Computed values

Formula & Symmetry & Case & Method & E − E(R3 order, 100% unlike pairs) [meV/atom] \\
\hline
Mg2YAsO6 & R3 & R3 order with 23% unlike pairs & GGA-PBEsol & 0.853 \\